First-principles data

ωB97X-D3(BJ) predicts that the gas-phase reaction RhCp(CO)2 + PH3 = Rh(PH2)(CO)2 + CpH has a length of the newly formed Rh–P bond in the first product of 2.27 Å, a Mayer bond order of the new Rh-P bond in the first product of 0.99, a charge on Rh in the first product from Hirshfeld population analysis of 0.16 e, a new H–C bond length in the second product of 1.11 Å and a H-C Mayer BO (bond formed, product 2) of 0.92.